1. orthorhombic Ti5C2N3 (space group Immm): hybrid DFT (HSE06) density of states within about 0.2 eV of the Fermi level 0.280 states/eV per atom
2. rhombohedral LaCu2Ga (space group R-3m): hybrid DFT (HSE06) density of states within about 0.2 eV of the Fermi level 0.531 states/eV per atom, mean Fermi velocity 5.395 10⁵ m/s
3. rhombohedral Fe6Si (space group R-3m), FM state: rSCAN density of states within about 0.2 eV of the Fermi level 0.622 states/eV per atom, spin polarisation near the Fermi level -40.89 %, largest spin moment on one atom 2.613 μB
4. PuMg2 (space group Fd-3m): DFT (PBEsol) density of states within about 0.2 eV of the Fermi level 2.042 states/eV per atom, spin polarisation near the Fermi level 53.07 %, shear modulus (Hill average) 20.89 GPa, Young's modulus (Hill average) 53.01 GPa, elastic constant C11 73.54 GPa, elastic constant C12 20.63 GPa
5. HfZrTaS6, isolated sheet: DFT (PBEsol) density of states within about 0.2 eV of the Fermi level 0.309 states/eV per atom
6. orthorhombic WMoIr2Ru4 (space group Amm2), at the lattice parameters of WMoIr2Co4: HSEsol density of states within about 0.2 eV of the Fermi level 0.347 states/eV per atom
7. Co3Al (space group P4/mmm): DFT (LDA) density of states within about 0.2 eV of the Fermi level 1.347 states/eV per atom, spin polarisation near the Fermi level -63.83 %, largest spin moment on one atom 1.528 μB
8. cubic plutonium monoantimonide (PuSb) (space group Fm-3m), (001) plane strained biaxially by +2.25%, remaining dimensions unchanged: hybrid DFT (HSE06) density of states within about 0.2 eV of the Fermi level 0.162 states/eV per atom, spin polarisation near the Fermi level 60.62 %, largest spin moment on one atom 4.835 μB; vs measured: unstrained PuSb (Fm-3m): ordered moment 0.63 μB (for Pu)
9. Sc2NiInO6 (space group R3): r2SCAN+rVV10 density of states within about 0.2 eV of the Fermi level 0.335 states/eV per atom, spin polarisation near the Fermi level 100 %, largest spin moment on one atom 0.995 μB
10. tetragonal Ta2Co2Al (space group P4/mbm), ε_biax = -1.5% in the (001) plane: DFT (r2SCAN) density of states within about 0.2 eV of the Fermi level 0.588 states/eV per atom, mean in-plane stress, positive in tension -4.033 GPa
11. trigonal CrIrGa (space group P3m1): DFT (r2SCAN) density of states within about 0.2 eV of the Fermi level 0.563 states/eV per atom, spin polarisation near the Fermi level 69.55 %, shear modulus (Hill average) 59.46 GPa, Young's modulus (Hill average) 161.0 GPa, elastic constant C11 306.0 GPa, elastic constant C12 170.6 GPa
12. tetragonal Ta5Mn4Ni (space group P4/mmm), (001) plane strained biaxially by +3%, remaining dimensions unchanged: DFT (r2SCAN) density of states within about 0.2 eV of the Fermi level 0.607 states/eV per atom, energy relative to the unstrained cell 42.35 meV/atom, mean in-plane stress, positive in tension 15.02 GPa
13. tetragonal Nb3Pt4 (space group I4/mmm): SG4 density of states within about 0.2 eV of the Fermi level 0.634 states/eV per atom
14. tetragonal Pt4CoAl5 (space group P4/mmm): hybrid DFT (HSE06) density of states within about 0.2 eV of the Fermi level 0.259 states/eV per atom, spin polarisation near the Fermi level 2.25 %, largest spin moment on one atom 1.446 μB
15. trigonal CoCu4In3 (space group P3m1): DFT (LDA) density of states within about 0.2 eV of the Fermi level 0.609 states/eV per atom, spin polarisation near the Fermi level -47.34 %, largest spin moment on one atom 1.623 μB
16. orthorhombic Rh5Sn3 (space group Cmmm): WC density of states within about 0.2 eV of the Fermi level 0.564 states/eV per atom
17. monoclinic Co5Fe2 (space group C2/m): DFT (r2SCAN) density of states within about 0.2 eV of the Fermi level 0.683 states/eV per atom, spin polarisation near the Fermi level -60.85 %, largest spin moment on one atom 2.755 μB
18. trigonal Cu2SnSTe2 (space group P3m1): DFT (r2SCAN) (remark: doubtful) density of states within about 0.2 eV of the Fermi level 0.637 states/eV per atom
19. tetragonal Hf4NbC4 (space group I4/m), ε_biax = -3% in the (001) plane: DFT (LDA) density of states within about 0.2 eV of the Fermi level 0.451 states/eV per atom
20. tetragonal Y2Sb (space group P4/nmm): DFT (r2SCAN) density of states within about 0.2 eV of the Fermi level 0.740 states/eV per atom, shear modulus (Hill average) 40.36 GPa, Young's modulus (Hill average) 100.4 GPa, elastic constant C11 105.1 GPa, elastic constant C12 44.87 GPa, elastic constant C13 34.61 GPa
21. rhombohedral BiMoN2 (space group R-3m): DFT (PBEsol) density of states within about 0.2 eV of the Fermi level 0.763 states/eV per atom, mean Fermi velocity 3.727 10⁵ m/s
22. tetragonal HfCo2Ni2Ga3 (space group P-4m2): TASK density of states within about 0.2 eV of the Fermi level 0.713 states/eV per atom
23. orthorhombic CoNi (space group Pmma), at 20 gigapascals: hybrid DFT (HSE06) density of states within about 0.2 eV of the Fermi level 0.392 states/eV per atom, spin polarisation near the Fermi level -48.36 %, largest spin moment on one atom 2.152 μB; vs measured: CoNi (Fm-3m) at ambient pressure: ordered moment 1.8 μB (for Co, neutron diffraction)
24. orthorhombic Sc3BiS2 (space group Immm): TASK density of states within about 0.2 eV of the Fermi level 0.483 states/eV per atom